Simulation summary

At the ωB97X-D3(BJ) level, the gas-phase ligand exchange AlF3 + AlH(CH3)2 → AlHF2 + Al(CH3)2F shows a Al-F distance (reacting bond in the first reactant) of 1.64 Å, a Al-F Mayer bond order (reacting bond in the first reactant) of 1.15, a Hirshfeld charge on the Al in the first reactant of 0.86 e, a Al-H distance (reacting bond in the second reactant) of 1.59 Å, a Al-H Mayer bond order (reacting bond in the second reactant) of 0.94 and a Hirshfeld charge on the Al in the second reactant of 0.55 e.